Computed values

Ca2Cu2Ga, (100) film, about 8 Å thick, with Ba for the outermost Ca / GGA-PBEsol / mean NN distance 2.656 Å / vertical distance between the top and bottom atoms 7.545 Å / distance from a substituted site to the nearest host atom in the film 3.054 Å
NbRh in P4/mmm, (101) surface, 11.4 Å film / LDA (remark: doubtful: the cells may differ in a second way, such as a distortion that only some of them made, so their differences needn't come from the stated change) / electron work function 4.54 eV
Ge3Si in Cmcm / LAK / computed maximum gap around the Fermi energy 0.841 eV / computed HOMO-LUMO gap 0.841 eV
YFe2BSi in I4mm / BEEF-vdW / density of states within about 0.4 eV of the Fermi energy 0.737 states/eV per atom / degree of spin polarisation around E_F -29.56 % / maximum atom-resolved spin moment 1.716 Bohr magnetons
MgSc2SnN4 in Pmm2 / HSE / computed maximum gap around the Fermi energy 1.733 eV / computed HOMO-LUMO gap 1.733 eV
TiPt2S2Se4 in P-3m1, neutral Se-on-S antisite, 36-atom cell / r²SCAN+D3(BJ) / average nearest-neighbor outward relaxation at the defect site 0.050 Å / maximum host-atom displacement 0.114 Å
MoCo3Ni4 in I4/mmm, (1 0 0) facet, 6.9 Å thick film / r²SCAN / specific surface energy 2.58 J m⁻²
Au4Ag3Al in P4/mmm, (1 1 0) facet, 6.3 Å thick film / EAM (force field) / specific surface energy 1.02 J m⁻²
GeSiO4 in Cmmm, (010) surface, 6.1 Å film / LDA / E_vac − E_CBM 5.55 eV
ScAgSnS4 in Imma / HSE / m_e* 0.23 m₀
Nb6FeSn2 in P31m, neutral Sn antisite on the Nb site (14-fold site), supercell of 27 atoms / HSE / density of states within about 0.4 eV of the Fermi energy 0.506 states/eV per atom
RbFeS2O8 in P-3, neutral S self-interstitial, supercell of 36 atoms / HSE (remark: not the ground state) / computed maximum gap around the Fermi energy 2.045 eV / computed HOMO-LUMO gap 2.045 eV / M_tot per cell 15 Bohr magnetons / maximum atom-resolved spin moment 4.226 Bohr magnetons